[ωB97X-D3(BJ)] gaseous MoCl2I⁻, quintet, anion of: dichloroiodomolybdenum: ZPVE = 0.064 eV
[ωB97X-D3(BJ)] gaseous OF2⁻, doublet, much stretched, anion of: oxygen difluoride: ZPVE = 0.089 eV
[ωB97X-D3(BJ)] gaseous TaO(NH2)3⁻, doublet, anion of: triamidooxotantalum (remark: the ion is at best metastable): ZPVE = 2.076 eV
[ωB97X-D3(BJ)] gaseous RuF(NH2)⁻, quartet, anion of: amidofluororuthenium: ZPVE = 0.673 eV, lowest harmonic vibrational frequency = 124 1/cm, maximum harmonic vibrational wavenumber = 3611 1/cm
[ωB97X-D3(BJ)] gaseous ZnCl(OtBu)⁻, doublet, anion of: (tert-butoxo)chlorozinc: ZPVE = 3.425 eV
[ωB97X-D3(BJ)] gaseous IrHF⁺, triplet, cation of: fluorohydridoiridium: ZPVE = 0.236 eV
[ωB97X-D3(BJ)] gaseous TaCl4(OCH2CF3), name: tetrachloro(2,2,2-trifluoroethoxo)tantalum: ZPVE = 1.460 eV
[ωB97X-D3(BJ)] gaseous CF3CH2I⁻, doublet, anion of: 1,1,1-trifluoro-2-iodoethane: ZPVE = 1.053 eV, lowest harmonic vibrational frequency = 46 1/cm, maximum harmonic vibrational wavenumber = 3316 1/cm
[ωB97X-D3(BJ)] gaseous OsF3⁺, triplet, cation of: osmium trifluoride: ZPVE = 0.185 eV
[ωB97X-D3(BJ)] gaseous Hf(NCO)⁻, triplet, anion of: (isocyanato)hafnium: ZPVE = 0.335 eV, lowest harmonic vibrational frequency = 65 1/cm, maximum harmonic vibrational wavenumber = 2285 1/cm
[ωB97X-D3(BJ)] gaseous Sn(NMe2)3, name: tris(dimethylamido)tin: ZPVE = 6.690 eV
[ωB97X-D3(BJ)] gaseous AsF5, name: arsenic pentafluoride: ZPVE = 0.371 eV, lowest harmonic vibrational frequency = 129 1/cm, maximum harmonic vibrational wavenumber = 815 1/cm
[ωB97X-D3(BJ)] gaseous InMe2(Me-amd), name: (N,N'-dimethylacetamidinato)dimethylindium: ZPVE = 5.522 eV
[ωB97X-D3(BJ)] gaseous Al(SiMe3)Cl2⁺, doublet, cation of: dichloro(trimethylsilyl)aluminium: ZPVE = 3.124 eV
[ωB97X-D3(BJ)] gaseous Fe(dmbd)(CO)2⁻, doublet, anion of: dicarbonyl(2,3-dimethylbutadiene)iron: ZPVE = 4.323 eV
[ωB97X-D3(BJ)] gaseous AlMe(nPr)⁺, singlet, cation of: methyl(propyl)aluminium: ZPVE = 3.515 eV
[ωB97X-D3(BJ)] gaseous SiH2(CO)⁻, doublet, anion of: carbonyldihydridosilicon: ZPVE = 0.563 eV, lowest harmonic vibrational frequency = 241 1/cm, maximum harmonic vibrational wavenumber = 2021 1/cm
[ωB97X-D3(BJ)] gaseous GaCl(OH2)⁻, doublet, in loosely held pieces, anion of: aquachlorogallium: ZPVE = 0.659 eV, lowest harmonic vibrational frequency = 69 1/cm, maximum harmonic vibrational wavenumber = 3777 1/cm
[ωB97X-D3(BJ)] gaseous MoO2Cl2(AsH3)⁻, doublet, in loosely held pieces, anion of: (arsine)dichlorodioxomolybdenum: ZPVE = 0.876 eV
[ωB97X-D3(BJ)] gaseous AlI, name: aluminium monoiodide: ZPVE = 0.021 eV, harm. freq. = 344 1/cm
[ωB97X-D3(BJ)] gaseous MoOCl(NEtMe)⁺, doublet, cation of: chloro(ethylmethylamido)oxomolybdenum: ZPVE = 3.163 eV
[ωB97X-D3(BJ)] gaseous SiH3(dmae), name: (2-dimethylaminoethoxy)silane: ZPVE = 4.690 eV
[ωB97X-D3(BJ)] gaseous GeMe3(CF3)⁺, doublet, cation of: trimethyl(trifluoromethyl)germane: ZPVE = 3.373 eV
[ωB97X-D3(BJ)] gaseous RuH2(PF3)2⁻, doublet, anion of: dihydridobis(trifluorophosphine)ruthenium: ZPVE = 0.919 eV
[ωB97X-D3(BJ)] gaseous RhI3, name: rhodium triiodide (remark: a ground state's spin is unsure): ZPVE = 0.061 eV
[ωB97X-D3(BJ)] gaseous GeMe3(OCH2CF3)⁺, doublet, cation of: trimethyl(2,2,2-trifluoroethoxy)germane: ZPVE = 4.261 eV
[ωB97X-D3(BJ)] gaseous TeH(NEtMe)⁺, doublet, cation of: (ethylmethylamido)hydridotellurium (remark: the ion is at best metastable): ZPVE = 3.214 eV
[ωB97X-D3(BJ)] gaseous Ir(CO)2, name: dicarbonyliridium: ZPVE = 0.437 eV, lowest harmonic vibrational frequency = 51 1/cm, maximum harmonic vibrational wavenumber = 2237 1/cm
[ωB97X-D3(BJ)] gaseous SF2Br, name: bromodifluorosulfur: ZPVE = 0.152 eV
[ωB97X-D3(BJ)] gaseous Nb(OEt), name: ethoxoniobium: ZPVE = 1.900 eV
[ωB97X-D3(BJ)] gaseous Pt(MeCp)Me3⁺, doublet, cation of: trimethyl(methylcyclopentadienyl)platinum: ZPVE = 6.090 eV
[ωB97X-D3(BJ)] gaseous SeO2(OH)2⁻, doublet, anion of: dihydroxodioxoselenium: ZPVE = 0.882 eV, lowest harmonic vibrational frequency = 157 1/cm, maximum harmonic vibrational wavenumber = 3819 1/cm